Crystal, Space group, System, Method, Energy given off on taking up solid P [eV per P atom], Mass that the first step takes up as P [%], Energy given off on taking up solid S [eV per S atom], Mass that the first step takes up as S [%]
Ca₂Ga₃, Fdd2, species: P S, r²SCAN, 2.81, 2.7, 4.59, 2.8